Calculated properties

When the band of the bend of OH bonded to Si (mixed with the motion of the slab's own bonds; Si-O stretch of OH bonded to Si; the 2nd highest in wavenumber of 3 such; one mode per cell) at the reacting site before the step O-H* + Hf(NEtMe)4 → O-Hf(NEtMe)3* + HNEtMe on a-SiO2 terminated by OH at an areal density of 4.1 nm⁻² (cell covering 1.5 square nanometres) is calculated with r2SCAN+rVV10 (remark: one small patch, and a learned potential made the glass; less sure, as it couples to atoms that were held), the contribution of the assigned motion to the band is 59 %. We ran r2SCAN+rVV10 on the band of the rock of CH3 bonded to Mo and Si (mixed with the rock of CH3 bonded to Si; the highest in wavenumber of 3 such; one mode per cell) at the reacting site after the step SiHMe3 → SiMe3* + H* on bare Mo(110) surface (cell covering 1.1 square nanometres) (remark: the product may have lower forms) and found that its contribution of the assigned motion to the band is 59 %.